Computed values

At the HSE06-D3(BJ)//r2SCAN+rVV10 level, the reaction O-H* + Si2Cl6 + NH3 → O-Si(SiCl3)Cl2* + NH3·HCl (first ligand exchange; SiCl3 = trichlorosilyl) on α-cristobalite SiO2(101) with 4.9 single silanols per nm² (1.63 nm² cell) (remark: the saddle covers only part of the step) shows a calculated energy gap of the thin slab including surface states at the reaction's saddle point of 5.90 eV.
At the HSE06-D3(BJ)//r2SCAN+rVV10 level, the etch step (*N)2(*NH)Si(OCH3) + HCl(g) → (*N)2SiCl(OCH3)···*NH2 (HCl adding across the Si-N back bond (to *NH)) on β-Si3N4(0001) with NH2 and NH coverages of 6.0 and 6.0 nm⁻² (1.50 nm² cell) shows a calculated thin-slab bandgap (before the etch step, surface states included) of 4.23 eV, an energy of the highest occupied state of the initial slab, referenced to vacuum of -4.88 eV and an energy of the lowest unoccupied state of the initial slab, referenced to vacuum of -0.65 eV.